| crystal | space group | case | theory | remark | result |
|---|---|---|---|---|---|
| BeNi<sub>2</sub>Si | P2<sub>1</sub>, monoclinic | - | r²SCAN | - | volume 10 Å3/atom |
| GaInSe<sub>3</sub> | R3m, rhombohedral | - | r²SCAN+rVV10 | - | crystal density 5.50 g/cc; energy relative to competing phases 21 meV/atom; cohesive energy of the solid 3.43 eV atom⁻¹ |
| GdIn<sub>7</sub>SSe<sub>19</sub> | P2<sub>1</sub>, monoclinic | - | r²SCAN | - | E<sub>f</sub> -0.6 eV atom⁻¹ |
| InP | P4<sub>2</sub>/mnm, tetragonal | (100) slab | r²SCAN | on (100), nearest to In and P | r2SCAN dissociative adsorption energy of CH<sub>4</sub> (adjacent fragments) 1.44 eV |